1. AuTaS₃ (Cmcm), P = 16 GPa: SevenNet-l3i5 (machine-learned potential) V/N 16.5 Å3/atom